{"formula": "cubic BAs", "case": "C_As center, charge -1, Td symmetry, atom: the defect's C, with 4 B as neighbours", "xc": "r2SCAN", "Einstein frequency along the stiffest axis (all other atoms fixed) [cm-1]": 644, "Einstein wavenumber along the intermediate principal axis (all other atoms fixed) [cm-1]": 644, "ν̃_E (softest axis, all other atoms fixed) [cm-1]": 644}
{"formula": "wurtzite AlN", "case": "N_i–H_i, charge +1, C1 symmetry, atom: the defect's H, with 1 N as neighbours", "xc": "r2SCAN", "Einstein frequency along the stiffest axis (all other atoms fixed) [cm-1]": 3075, "Einstein wavenumber along the intermediate principal axis (all other atoms fixed) [cm-1]": 1474, "ν̃_E (softest axis, all other atoms fixed) [cm-1]": 1047}